Simulation summary

Within r2SCAN shifted to the HSE06 gap, lanthanum indium oxide (P6$_3$/mmc) is found to have a RI (long-wavelength limit) of 1.97, an electronic part of the relative permittivity (ε$_{el}$) of 3.90, a real part of the complex refractive index at 589 nm of 2.02, a long-wavelength refractive-index anisotropy of 0.028, a 589 nm birefringence of 0.030 and a constringence of 28.